CrTa2B2 (P4/mbm, No. 127), Ga on the B site, sublattice concentration 1/12 | DFT (r2SCAN) | lattice parameter a 5.973 angstrom | cell parameter along the c axis 3.255 angstrom | mean distance between the dopant and the closest atom 2.075 angstrom | ΔV_atom/V_atom 2.949 %
Mo2W3V3 (Immm, No. 71) | PET-OMat-S (machine-learned potential) (remark: without LO-TO splitting) | top zone-centre optical mode 289 cm⁻¹